Simulation summary

According to DFT (r2SCAN), ordered Ni2PtGe0.5Si2.5 (Pm) (remark: doubtful: it includes the strain energy of another functional's geometry) has an energy relative to the composition-weighted average of Ni6GeSi5 and Pt6GeSi5 in their Pm forms of 25.90 meV per atom.